Simulation summary

Crystal; Case; Method; Remark; Result
a-InGaZnO₄ (cooling rate 270 K/ps); Zn atom (bonded to 4 O at 1.94 to 2.14 Å), sample 3, generated by quenching, no defect introduced; r2SCAN with semicore states; "such values missed their lab check; a learned potential made the glass"; QCC C_Q for Zn-67 16.4 MHz
methylated amorphous SiO2 (a model of SiOCH), with 2.8 Si-CH3 and 1.4 OH per nm²; "reaction [C2H3O2]* + Hf(NMe2)4 → NMe2* + [C2H3O2]Hf(NMe2)3 (Hf(NMe2)4 = tetrakis(dimethylamido)hafnium) at a full inhibitor layer of acetic acid (bound by AcOH + OH* → C2H3O2* + H2O; 0.7 per nm²), 1.45 nm² cell, gas at 10 Pa"; transition-state theory on optB88-vdW//r2SCAN+rVV10; "not checked against measurements; a higher saddle may lie on the way; an unconfirmed saddle; one patch of a glass that a learned potential made; the slab may have a lower form; with estimated vibrations"; log k (base 10, k in s⁻¹) for the surface reaction from the adsorbed state at 250 °C -1.9